a Ti vacancy in a stack of monoclinic HfO2(010) between TiN(001) electrodes with 7.5 more O per nm², in the electrode's outer plane at interface 1, at a site bonded to 5 N + 1 O, 9.4×10¹³ per cm² by PBEsol (remark: one site in one model; includes another atom's leaving its site; includes a wider rearrangement of the stack; another form of the defect shifts it differently; only its sign was checked against measurements) => shift of the metal/oxide barrier for electrons (positive toward higher effective work function) -0.09 eV
monoclinic HfO2 (space group P21/c), vacancy of O next to interstitial H, on the O site with 4 Hf neighbours at a mean 2.20 Å, net spin 0 μB at charge -1 and 1 μB at charge -2 by HISS => mass-weighted lattice relaxation ΔQ between the -1 and -2 charge states 2.27 amu^½ Å, maximum atomic displacement between charge states -1 and -2 0.11 Å
bare anatase TiO2(001) surface, etch step *TiCl3 + HCl(g) → *TiCl3-Cl + H (on 1 Cl) (HCl splitting its H-Cl bond; once the site has reacted with 3 HCl), periodic surface cell, 1.28 nm² in area by rev-vdW-DF2//r²SCAN+rVV10 (remark: not checked against measurements; the surface is metastable, as it has a lower form) => initial-state adsorption energy E_ads (negative values indicate binding) -0.35 eV
initially bare Cu(111), then modified (added I: 1.5 per nm²), recoil ejection of CuI from the surface, kick along the outward normal to the group CuI as a whole with ligands that it shared with its neighbours, which has 9 Cu-Cu and 2 I-Cu bonds to the surface and whose Cu lies 2.22 Å below the highest atom, 0.66 nm² cell at 0 K, one trajectory after a recoil of 5.343 eV by r²SCAN molecular dynamics => maximum slab-atom displacement d_max as the CuI clears the surface 0.18 Å
bare Mo(110), surface Mo atom (bonded to 10 Mo, and to Br and Ti of the adsorbate; 0.1 Å above the adsorbate-free surface's top heavy atom; one of 2 alike) beside intact adsorbed TiBr4, coverage 0.89 per nm² by r²SCAN on r²SCAN+rVV10 geometries (remark: partly dissociated, with a bond stretched by over 18%; at best metastable, as a reacted form is lower) => initial-state Bader charge of Mo (no core hole) 0.14 e, Mo Bader charge (core-hole state, incl. hole charge) -0.30 e
zinc-blende InP (space group F-43m), Be on In's site next to a vacancy of P, charge 0, Cs symmetry, local vibrational mode: the 5th highest of 9, mostly of atoms other than the defect's Be, in a phonon gap by r2SCAN => mode KE fraction on one P at 2.17 Å from defect Be (max. of 3 values) 0.32, fraction of the mode's kinetic energy on a P atom 2.17 Å from the defect's Be atom (2nd largest fraction among 3 such atoms) 0.10, fraction of the mode's kinetic energy on a nearby P atom (larger contribution of 2 such atoms) 0.08, normalised kinetic energy distribution (KED) weight of the P atom contributing less to the mode out of 2 nearby 0.06, fraction of the mode's kinetic energy on a P atom 2.17 Å from the defect's Be atom (3rd largest fraction among 3 such atoms) 0.04
amorphous Al2O3 film surface carrying 7.2 fluorine atoms per nm², ligand transfer F* + Si(CH3)3(NMe2) → NMe2* + SiF(CH3)3, which hands NMe2 to a top Al atom (originally bonded to 2 O and 2 F), periodic surface cell, 1.11 nm² in area by ωB97M-V//r²SCAN+rVV10 (remark: not checked against measurements; one patch of a glass that a learned potential made; the surface is metastable, as it has a lower form) => initial-state adsorption energy E_ads (negative values indicate binding) -1.31 eV, energy of reaction between the separated reactants and the separated products -0.13 eV, energy of the adsorbed product state with respect to the separated reactants -0.52 eV, ΔE_des of the gaseous product 0.39 eV
diamond-cubic Ge, Al–Al complex (Al_{Ge}–Al_{Ge}), spin state with total moment 0 μB for defect charge 0 and 1 μB for defect charge -1 by HSE06 (remark: the pair isn't bound at some charges; one charge would lose its carrier to a band; such values missed their lab check) => PL band width W(0 K) for electron capture by the 0 state 0.13 eV
Si (space group Fd-3m), Ta on Si's site at the Lomer edge dislocation, Burgers vector 1/2⟨110⟩, line along ⟨110⟩, glide plane (001), core structure: 5/7 ring, one defect per 15.4 Å of line by HSE06 on r²SCAN geometries (remark: not checked against measurements; the crystal between the cell's cores is strongly sheared) => ground-state charge of the core-segregated defect with EF at the middle of the band gap 0.00 e, ground-state charge of the defect in bulk material away from the dislocation, EF at the middle of the band gap 0.00 e, core-site defect level (+1/0) above bulk Ev 0.45 eV, +1/0 charge-state transition energy in the bulk crystal, away from the dislocation, referenced to the bulk valence band edge 0.36 eV, 0/-1 charge-state transition energy in the bulk crystal, away from the dislocation, referenced to the bulk valence band edge 0.81 eV
hydroxylated α-cristobalite SiO2(101) surface with a single-silanol density of 4.9 OH/nm², etch step (*O)SiF3 + HF(g) + NH3(g) → *OH + NH3(g) + SiF4(g) (HF breaking the last Si-O back bond, with NH3 as the proton's relay; once the site has reacted with 2 HF), periodic surface cell, 1.63 nm² in area by r²SCAN+rVV10 (remark: not checked against measurements; a proton is already shared or passed in the adsorbed state) => co-adsorption energy of both molecules before reaction (negative if bound) -1.95 eV
GaN (wurtzite), Mg content 16.7% and Ti content 16.7% of cation sites, (0001) layer under equibiaxial strain of 0%, one Ga32Mg8Ti8N48 special quasi-random cell, domain-wall-free polarity inversion through the h-BN-like layered structure by LDA (remark: not checked against measurements) => switching barrier Eb 363.2 meV per formula unit, ΔE(reversed − initial), same dopant site occupancy 0.6 meV per formula unit, spontaneous polarization Ps (half the switched charge along c) 129.4 μC cm⁻²
amorphous gallium zinc oxide with an atomic Ga:Zn ratio of 1:1, O atom (neighbours Ga at 1.88 Å (which has 4 O), Ga at 1.91 Å (4 O), Zn at 1.91 Å (3 O); 2.35 Å from the defect) at an O vacancy (charge +2; the missing O was bonded to 1 Ga and 3 Zn; nearest metals Ga at 2.1 Å, Zn at 2.2 Å, Zn at 2.3 Å, Zn at 2.4 Å and Zn at 3.7 Å) by LAK on r²SCAN geometries (remark: such values missed their lab check; a learned potential made the glass) => NQCC C_Q for ¹⁷O 6.10 MHz, ηQ 0.74
gas-phase reaction Ti(CH3O)2F2 + CH3OH → Ti(CH3O)3F + HF by CCSD(T)//ωB97X-D3(BJ) (remark: the same calculation in ωB97M-V missed its lab check on transition metals' reaction enthalpies) => 298 K reaction enthalpy 29.1 kJ/mol
amorphous gallium zinc oxide with an atomic Ga:Zn ratio of 5:1, O atom (bonded to 4 Ga; to 3 Ga without the defect; 2.90 Å from the defect) at an O vacancy with one H 2.9 Å away (charge -1; as H on metal; the missing O was bonded to 3 Ga; the metals nearest to the vacant site are Ga at 1.6 Å, Ga at 1.6 Å, Ga at 2.1 Å, Ga at 3.4 Å and Ga at 3.4 Å) by r2SCAN (remark: such values missed their lab check; a learned potential made the glass; metals trap two of the electrons) => NQCC C_Q for ¹⁷O 3.33 MHz, ηQ 0.29
C2H6* dissociation to 2 CH3* on the Al termination of NiAl(100) by optB88-vdW//rev-vdW-DF2 (remark: not checked against measurements) => reaction energy E_rxn, non-interacting separate adsorbates -1.10 eV
Sn-doped monoclinic ZrO2 (P21/c) with 6.25% of cation sites substituted, Zr30Sn2O64 SQS supercell, one configuration, matched to the polar phase's (001) plane at +2% biaxial strain, own lowest-energy orientation by r²SCAN+rVV10 (remark: not checked against measurements) => energy relative to the polar o-phase (Pca2_1) film -58.0 meV per formula unit